La3SiN4F (No. 62) by DFT (r2SCAN) → highest polar longitudinal optical phonon frequency 899 cm^-1
Ba2CuGe2O7 (P-421m) by DFT (r2SCAN) → pressure coefficient of the highest-frequency mode 8.6 cm-1/GPa, Gruneisen parameter of the highest phonon mode 0.85, lowest mode Grüneisen parameter γi, excluding modes below 50 cm-1 -1.1, bulk modulus 82 GPa
nordenskiöldine (CaSn(BO3)2) by DFT (r2SCAN) → vibrational frequency with the highest IR intensity 1241 cm^-1, integrated intensity of the strongest infrared absorption band 5432 km/mol, IR intensity summed over all modes 8212 km/mol, highest polar longitudinal optical phonon frequency 1397 cm^-1
YMnS3 (No. 62) by DFT (r2SCAN) → average volume per atom 19.6 Å3/atom